Simulation summary

1. ordered Ge0.75Si0.25O2 in Pmmm: r2SCAN+rVV10 energy relative to the Immm order 10.76 meV/atom